Calculations on the reaction N-H* + Ti(C5Me5)(OMe)3 → N-Ti(C5Me5)(OMe)2* + MeOH (first ligand exchange) on NH2/NH-terminated β-Si3N4(0001) (6.0 and 6.0 nm⁻², respectively) (1.50 nm² supercell) with r²SCAN+rVV10 yield a ZPE correction to the activation energy relative to the adsorbed state of -0.09 eV, a zero-point energy correction to the transition-state energy relative to the separated reactants of -0.08 eV, a zero-point correction to the adsorption energy of the unreacted molecule of 0.01 eV and a ZPE contribution to ΔE_rxn (separated products relative to separated reactants) of -0.05 eV.
With r²SCAN+rVV10, we obtain for the etch step Cl2(g) → Cl (held as an anion, near the surface but with no covalent bond to it) + Cl (on the site's own Si and its neighbour Si), with the surface's Si-Si parted (the first reaction of Cl2 near the Si-Ge back bond of (*Ge)(*Si)(*SiCl)SiCl; Ge in place of one of the site's Si neighbours) on Si(100)-(2×1), with one Cl on each dimer atom (1.18 nm² cell) a zero-point energy correction to the barrier relative to the adsorbed reactant of -0.01 eV, a ZPE correction to the transition-state energy relative to the separated reactants of 0.00 eV, a ΔZPE for reactant adsorption of 0.01 eV and a zero-point energy difference, product minus isolated reactants of 0.03 eV.
With r²SCAN+rVV10, we obtain for the etch step (*O)SiF3 + Cl2(g) → *OCl + SiClF3(g) (Cl2 breaking the last Si-O back bond; once the site has reacted with 2 HF) on amorphous SiO2 with 4.1 F per nm² (at a site where one Si atom starts bonded to F at 1.56, F at 1.57, F at 1.57, O at 1.60 Å, 1.45 nm² cell) (remark: one patch of a glass that a learned potential made; one site of one small amorphous model; the surface is metastable, as it has a lower form) a ZPE correction to the activation energy from the adsorbed state of -0.01 eV, a zero-point energy correction to the transition-state energy, relative to the separated reactants of 0.01 eV, a ΔZPE of adsorption before reaction of 0.02 eV and a ZPVE correction to ΔE_rxn (separated products relative to separated reactants) of -0.02 eV.
Calculations on the etch step (*Ge)GeF3 + H2O(g) → *GeH + GeF3(OH)(g) (H2O breaking the last Ge-Ge back bond) on H-terminated Ge(111) (one H per surface Ge atom) (1.25 nm² surface cell) with r²SCAN+rVV10 yield a zero-point energy correction to the barrier relative to the adsorbed reactant of -0.16 eV, a ZPE correction to the transition-state energy relative to the separated reactants of -0.08 eV, a ΔZPE for reactant adsorption of 0.08 eV and a ΔE_ZPE (separated reactants → separated products) of -0.03 eV.